Calculated properties

| Formula | Space group | Functional | Result |
|---|---|---|---|
| ScSb3Te6 | R-3m | HSE | calculated least direct gap 1.10 eV; calculated band gap with spin-orbit coupling 0.86 eV; calculated least direct gap with spin-orbit coupling 0.94 eV |
| Tl$_2$ZrI$_5$Cl | I4mm | HSE | calculated least direct gap 2.17 eV; calculated band gap with spin-orbit coupling 1.92 eV; calculated least direct gap with spin-orbit coupling 1.92 eV |
| LiAlVF6 | P-31c | HSE | calculated least direct gap 4.79 eV |
| C$_{12}$H$_{16}$NiO$_2$S$_8$ | P-1 | HSE | calculated least direct gap 0.96 eV; calculated band gap with spin-orbit coupling 0.96 eV |
| ZnInF$_5$ | C2/c | HSE | calculated least direct gap 5.72 eV; calculated band gap with spin-orbit coupling 5.55 eV |
| SrAgSb | P6$_3$/mmc | HSE | calculated least direct gap 0.96 eV; calculated band gap with spin-orbit coupling 0.25 eV; calculated least direct gap with spin-orbit coupling 0.78 eV |
| C3H3O2N4I | P-1 | HSE | calculated least direct gap 3.06 eV; calculated band gap with spin-orbit coupling 2.92 eV; calculated least direct gap with spin-orbit coupling 2.97 eV |
| perovskite YGaO3 | Pnma | GW (G0W0@r²SCAN) | calculated least direct gap 6.43 eV; quasiparticle weight at valence top 0.79; quasiparticle weight at conduction bottom 0.84; calculated band gap with spin-orbit coupling 6.42 eV; calculated least direct gap with spin-orbit coupling 6.42 eV |
| ScCrNbO$_6$ | P-31c | HSE | calculated least direct gap 2.22 eV |
| Fr$_2$LiIr(CN)$_6$ | Fm-3m | r²SCAN | calculated least direct gap 6.09 eV; calculated band gap with spin-orbit coupling 5.52 eV; calculated least direct gap with spin-orbit coupling 5.84 eV |
| SrCa$_2$SnTe$_4$ | P2/m | HSE | calculated least direct gap 2.28 eV; calculated band gap with spin-orbit coupling 2.14 eV; calculated least direct gap with spin-orbit coupling 2.16 eV |
| (NH$_4$)$_2$ZnF$_4$ | P2$_1$/c | r²SCAN+rVV10 | calculated least direct gap 4.91 eV |
| AuSbS$_3$ | P2$_1$/c | HSE | calculated least direct gap 1.50 eV; calculated band gap with spin-orbit coupling 1.48 eV; calculated least direct gap with spin-orbit coupling 1.53 eV |
| Cs$_2$Ag$_2$CdCl$_6$ | R-3m | HSE | calculated least direct gap 3.25 eV; calculated band gap with spin-orbit coupling 3.18 eV |
| CaMn$_2$O$_4$ | Cmcm | HSE | calculated least direct gap 1.63 eV |
| C21H28Cl6O3 | P1 | HSE | calculated least direct gap 3.95 eV; calculated band gap with spin-orbit coupling 3.94 eV |
| CrGe$_2$Br$_6$ | C2/m | HSE | calculated least direct gap 2.50 eV |
| TlBiIn$_2$Br$_6$ | P2$_1$/c | r²SCAN+rVV10 | calculated least direct gap 2.28 eV; calculated band gap with spin-orbit coupling 1.58 eV |
| K$_2$VSeS$_2$ | P-1 | HSE | calculated least direct gap 2.13 eV; calculated band gap with spin-orbit coupling 1.94 eV |
| Ac3Cu2CoO9 | P-3m1 | HSE | calculated least direct gap 0.53 eV |
| K$_2$Be(SeO$_4$)$_2$·2H$_2$O | P2$_1$/c | r²SCAN | calculated least direct gap 4.71 eV |
| Rb$_6$SrCl$_8$ | Fm-3m | HSE | calculated least direct gap 6.45 eV; calculated band gap with spin-orbit coupling 6.40 eV |
| NaCe$_3$S$_6$ | Cmc2$_1$ | HSE | calculated least direct gap 0.57 eV |
| LiAg3O2 | Ibam | GW (G0W0@r²SCAN) | calculated least direct gap 1.82 eV; quasiparticle weight at valence top 0.73; quasiparticle weight at conduction bottom 0.75; calculated band gap with spin-orbit coupling 1.81 eV; calculated least direct gap with spin-orbit coupling 1.81 eV |